DD-PBE0 on HSE06 geometries run on GaN (gallium mononitride), cobalt replacing gallium (Co_Ga), charge 0, spin 2, about Cs symmetry, nucleus: Ga with 4 N at 1.94 to 1.96 Å, 3.18 Å from the atom with the most spin (remark: the isotropic part lacks core polarization) finished: isotropic hyperfine parameter a(⁶⁹Ga) = 3.85 MHz, Ga-69 dipolar hyperfine constant A_dip (A∥ = A_iso + 2A_dip) = 1.43 MHz